Simulation summary

DD-RSH-CAM gives Cs2LiCoC6N6 (space group Fm-3m) a computed maximum gap around the Fermi energy of 9.977 eV and a computed gap between the highest occupied and lowest unoccupied levels of 9.977 eV.